| formula | functional | remark | thermochemical reaction threshold ΔE(0 K) [eV] |
|---|---|---|---|
| gas-phase dissociative electron attachment e⁻ + NiCp(OH) → NiCp⁻ + OH | B2GP-PLYP-D3(BJ)//ωB97X-D3(BJ) | not checked against measurements; a ground state's spin is unsure | 2.78 |